Calculated properties

According to PBE-D4, Mg(difluoropyrazine)[Pt(CN)4] at +0.9% strain has a binding energy of SO2 of 65.4 kJ mol⁻¹, a binding energy of CO2 of 36.9 kJ mol⁻¹, a density (calc.) of 1.77 g/cm^3 and a pore limiting diameter of 4.3 Å.